{"compound": "amorphous oxide with a metal composition of In:Ga:Zn = 2:3:1", "system": "O atom (bonded to 2 In and 2 Zn; 3.26 Å from the defect) at interstitial H (charge -1; as a hydroxyl; nearest metals Zn at 2.4 Å, In at 2.5 Å, In at 2.5 Å, Ga at 2.7 Å and Ga at 2.7 Å)", "method": "HSE06 on r2SCAN geometries", "remark": "such values missed their lab check; a learned potential made the glass; metals trap two of the electrons, and in HSE06 such forms are almost never as stable as charge +1", "¹⁷O quadrupole coupling C_Q (eQV_zz/h) [MHz]": -2.11}
{"compound": "amorphous oxide with a metal composition of In:Ga:Zn = 3:1:2", "system": "O atom (bonded to 1 In and 2 Zn; 3.41 Å from the defect) at interstitial H (charge -1; as H on metal; nearest metals In at 1.9 Å, In at 2.0 Å, Zn at 2.3 Å, Zn at 2.8 Å and In at 3.2 Å)", "method": "r2SCAN", "remark": "such values missed their lab check; a learned potential made the glass; usually not the lowest form at this charge", "¹⁷O quadrupole coupling C_Q (eQV_zz/h) [MHz]": 3.25, "asymmetry parameter η of the electric field gradient tensor": 0.55}
{"compound": "amorphous InZnO_x (In/Zn = 1/2)", "system": "O atom (bonded to 2 In and 2 Zn at 1.93 to 2.30 Å) (the higher in coupling of 2 such), quenched structure 4, no defects", "method": "LAK on r2SCAN geometries", "remark": "such values missed their lab check; a learned potential made the glass", "¹⁷O quadrupole coupling C_Q (eQV_zz/h) [MHz]": 3.28}
{"compound": "amorphous GaZnO_x (Ga/Zn = 1/1)", "system": "O atom (bonded to 1 Ga and 2 Zn; 3.20 Å from the defect) at an O vacancy (charge +2; the missing O was bonded to 1 Ga and 3 Zn; nearest metals Ga at 2.1 Å, Zn at 2.7 Å, Zn at 2.8 Å, Zn at 2.9 Å and Ga at 3.2 Å)", "method": "r2SCAN", "remark": "such values missed their lab check; a learned potential made the glass; includes a lasting rearrangement of the glass", "¹⁷O quadrupole coupling C_Q (eQV_zz/h) [MHz]": 5.66, "asymmetry parameter η of the electric field gradient tensor": 0.26}